crystal	system	theory	remark	reaction energy (from the separated reactants to the product) [eV]
Ge(110) covered by 1 ML F (one per top Ge atom)	etch step (*Ge)(*GeF)GeF2 + Cl2(g) → (*Ge)GeClF2 + *GeClF (Cl2 breaking the Ge-Ge chain bond; once the site has reacted with 1 F2), 1.36 nm² cell	rev-vdW-DF2//r²SCAN+rVV10	not checked against measurements	-2.36